{"compound": "cubic Hg3CdTe4", "space_group": "P-43m", "method": "r²SCANh", "magnetic moment per atom [μB per atom]": 0.00}
{"compound": "β-NaAlO2", "method": "r²SCAN+rVV10", "magnetic moment per atom [μB per atom]": 0.00}